Simulation summary

- Ge_Ta defect at a depth of 0.6 Å in N-terminated ε-TaN(10-11), Ge shifts off the site during geometry optimization: rev-vdW-DF2 closest germanium–tantalum contact distance 2.81 angstrom